Simulation summary

r²SCAN gives SnTe<sub>4</sub>Zr in #74 a lattice constant a of 7.977 Å, a cell parameter along the b axis of 8.312 Å, a c of 12.15 Å, a ρ<sub>calc</sub> of 5.939 g/cc, a ⟨d<sub>NN</sub>⟩ of 2.926 Å and a closest atom–atom distance of 2.903 Å. r²SCAN gives N<sub>C</sub> (next to 2 Ge and 2 Sn) in C<sub>2</sub>Ge<sub>5</sub>Sn in #8 (on 1 of 8 sublattice sites) a lattice constant a of 11.99 Å, a cell parameter along the b axis of 3.748 Å, a c of 6.484 Å, a mean dopant–neighbour distance over the 4 closest atoms of 2.143 Å and a change in cell volume per atom of 0.207 %. r²SCAN predicts that Cl<sub>Te</sub> in TeZr<sub>7</sub> in #225 (on 1 of 4 sublattice sites) has a lattice constant a of 9.010 Å, a mean dopant–neighbour distance over the 12 closest atoms of 3.363 Å and a change in cell volume per atom of 1.154 %. r²SCAN gives Sc2TiN3 in I4/mmm a lattice constant a of 3.117 Å and a c of 13.16 Å. HSE06+D3 gives CdPSSe<sub>2</sub> in #12 a lattice constant a of 6.360 Å, a cell parameter along the b axis of 11.27 Å, a c of 7.091 Å, a ρ<sub>calc</sub> of 4.527 g/cc, a ⟨d<sub>NN</sub>⟩ of 2.231 Å and an interaxial angle β in the conventional cell of 105.7 deg. r²SCAN gives N<sub>O</sub> (next to 2 Ir) in pyrochlore iridate Y<sub>2</sub>Ir<sub>2</sub>O<sub>7</sub> (on 1 of 28 sublattice sites) a lattice constant a of 10.17 Å, a mean dopant–neighbour distance over the 2 closest atoms of 1.773 Å and a change in cell volume per atom of 0.443 %. r²SCAN gives As<sub>Si</sub> in zinc orthosilicate (Zn<sub>2</sub>SiO<sub>4</sub>) in #122 (on 1 of 6 sublattice sites) a lattice constant a of 7.059 Å, a c of 6.494 Å, a mean dopant–neighbour distance over the 4 closest atoms of 1.748 Å and a change in cell volume per atom of 2.151 %. r²SCAN gives BiCs<sub>2</sub>Li in #63 a lattice constant a of 11.88 Å, a cell parameter along the b axis of 9.023 Å and a c of 6.878 Å.